First-principles data

the reaction Ru(hfac)2(CO)2(g) + CH3CH(CH3)OH(g) → Ru(s) + 2 Hhfac(g) + CH3C(CH3)O(g) + 2 CO(g), Hhfac: hexafluoroacetylacetone (enol), hfac: hexafluoroacetylacetonate by r2SCAN+rVV10//rev-vdW-DF2 (remark: this method missed its lab check, putting depositions too far uphill) -> reaction energy (electronic) 3.10 eV, Gibbs free energy change at 200 °C for gaseous reactants and products each at 1 bar 0.29 eV, Gibbs free energy change at 300 °C for gaseous reactants and products each at 1 bar -0.24 eV, Gibbs free energy change at 400 °C for gaseous reactants and products each at 1 bar -0.76 eV
the reaction TiF4(g) + Si2Cl6(g) + 5 H2(g) → TiSi2(s) + 6 HCl(g) + 4 HF(g) by r2SCAN+rVV10//rev-vdW-DF2 (remark: this method missed its lab check, putting depositions too far uphill) -> reaction energy (electronic) 8.83 eV, Gibbs free energy change at 200 °C for gaseous reactants and products each at 1 bar 6.92 eV, Gibbs free energy change at 300 °C for gaseous reactants and products each at 1 bar 6.47 eV, Gibbs free energy change at 400 °C for gaseous reactants and products each at 1 bar 6.03 eV
reaction MoO2(acac)2(g) + 11 N2H4(g) → Mo(s) + 4 HCN(g) + 6 CO(g) + 18 NH3(g), acac: acetylacetonate by rev-vdW-DF2 (remark: this method missed its lab check, putting depositions too far uphill) -> reaction energy (electronic) -1.78 eV, Gibbs free energy change at 200 °C for gaseous reactants and products each at 1 bar -14.88 eV, Gibbs free energy change at 300 °C for gaseous reactants and products each at 1 bar -17.32 eV, Gibbs free energy change at 400 °C for gaseous reactants and products each at 1 bar -19.75 eV
formation of solid MoSi2 from MoBr4(g) and 3 SiH3Cl(g) with release of SiBr4(g), 3 H2(g) and 3 HCl(g) by optB88-vdW//rev-vdW-DF2 (remark: this method missed its lab check, putting depositions too far uphill) -> reaction energy (electronic) -0.94 eV, Gibbs free energy change at 200 °C for gaseous reactants and products each at 1 bar -2.29 eV, Gibbs free energy change at 300 °C for gaseous reactants and products each at 1 bar -2.55 eV, Gibbs free energy change at 400 °C for gaseous reactants and products each at 1 bar -2.80 eV